Simulation summary

Calculations on monoclinic MgCdHg2S4 (Pm, #6) with MACE-MPA-0 (machine-learned potential) yield a S-wave velocity of the polycrystalline material of 1.667 km/s and a θD^el of 189.0 K.
Calculations on tetragonal MgTiGa2 (P4/mmm, #123) with PBEsol yield a K0 of 93 GPa.
With PBEsol, we obtain for tetragonal BeSe (P4_2/mnm, #136) a maximum phonon frequency at Γ (simulation cell) of 566.2 cm⁻¹.
With vdW-DF3-opt1, we obtain for hexagonal NaCdP (P6_3/mmc, #194) a formation enthalpy of -0.29 eV/atom.
Calculations on trigonal Sc3AsS2 (P-3m1, #164) with rev-vdW-DF2 yield a formation enthalpy of -1.93 eV/atom.
Calculations on monoclinic CoInO4 (P2_1/c, #14) (using the IrInO4 cell parameters) with LDA yield a mean density of states in a window of roughly ±0.4 eV centred on EF of 0.643 states/eV per atom, a degree of spin polarisation around EF of -57.62 % and a maximum atom-resolved spin moment of 0.996 Bohr magnetons.
With SevenNet-0 (machine-learned potential), we obtain for BaSr3O4 (Pm-3m) a lowest ω_opt(Γ) (< 0 if imaginary) of 84.25 cm⁻¹.
Calculations on thortveitite-type Co2P2O7 with HSE06 yield a lowest ω_opt(Γ) (< 0 if imaginary) of 91.46 cm⁻¹.
With LDA, we obtain for Ag2HgSiSe3Te (Cm) (remark: without LO-TO splitting) a top zone-centre optical mode of 398 cm⁻¹.
With HSE06, we obtain for rhombohedral AlGeTe2 (R-3m, #166) an elastic tensor component C13 of 40.53 GPa, an elastic tensor component C33 of 90.54 GPa, an elastic tensor component C44 of 48.39 GPa, a Hill-averaged Poisson ratio of 0.256, a speed of sound (longitudinal, polycrystalline) of 4.196 km/s and a S-wave velocity of the polycrystalline material of 2.402 km/s.
With PBEsol, we obtain for monoclinic BaSrScTaO6 (Cm, #8) a volume of 13.4 A^3/atom.
With r²SCANh, we obtain for monoclinic CsKSb2O4 (C2, #5) a calculated band gap of 3.34 eV.
Calculations on tetragonal Zr6WPt (I4/mmm, #139) (external pressure of 3 GPa) with HSE06 (remark: without LO-TO splitting) yield a top zone-centre optical mode of 215 cm⁻¹.
Calculations on orthorhombic AlCu3 (Cmmm, #65) (using the NiCu3 cell parameters) with HSE06 yield a mean density of states in a window of roughly ±0.2 eV centred on EF of 0.209 states/eV per atom and a mean Fermi speed of 11.89 10⁵ m/s.
With HSE06, we obtain for trigonal Ti2TaAl3 (P-3m1, #164) a mean density of states in a window of roughly ±0.2 eV centred on EF of 0.456 states/eV per atom.
Calculations on rhombohedral InGa3Al3N7 (R3m, #160) with PBEsol yield a hole effective mass mh* harmonically averaged over directions of 0.620 mₑ, a Hill shear modulus of 96.25 GPa, a Hill-averaged Young's modulus of 245.6 GPa, an elastic tensor component C11 of 338.1 GPa and an elastic tensor component C12 of 112.4 GPa.
Calculations on monoclinic HgZn2CdSSe3 (Cm, #8) with PBEsol yield a calculated band gap of 0.31 eV.
With r2SCAN, we obtain for tetragonal BeScAlSe4 (I-4, #82) (using the BeGaAlSe4 cell parameters) (remark: without LO-TO splitting) a top zone-centre optical mode of 483 cm⁻¹.
Calculations on monoclinic Rb6H4IBr (C2/m, #12) with r2SCAN yield an ε(0) of 7.1.
Calculations on tetragonal LiPtH (P4/mmm, #123) with BEEF-vdW yield a K0 of 96 GPa.
With HSE06, we obtain for tetragonal LiCo2GaO4 (I-42m, #121) (remark: not the ground state) a maximum atom-resolved spin moment of 2.596 Bohr magnetons.
Calculations on tetragonal Ca5Cd (P4/mmm, #123) with r2SCAN yield a volume of 38.0 A^3/atom.
Calculations on Heusler TiFe2Sn (Fm-3m, #225) with PBEsol yield a mean density of states in a window of roughly ±0.2 eV centred on EF of 0.261 states/eV per atom and a mean Fermi speed of 1.556 10⁵ m/s.
Calculations on monoclinic Zr3S3SeTe2 (Cm, #8) (+1.5% biaxial strain parallel to (001)) with r²SCAN+D3(BJ) (remark: without LO-TO splitting) yield a top zone-centre optical mode of 326 cm⁻¹.